## ordered MoSe1.5Te0.5 (C2/m), ultrathin sheet, thickness of 2 layers
rVV10 results
mean electron mass: 0.66 electron masses

## MgSnPb3Se5 (Cm)
r²SCAN results
mean electron mass: 0.22 electron masses

## CdAlSbS (R3m)
N12 results
mean electron mass: 0.12 electron masses

## CsRbMnI6 (F-43m)
MS0 results
mean electron mass: 0.44 electron masses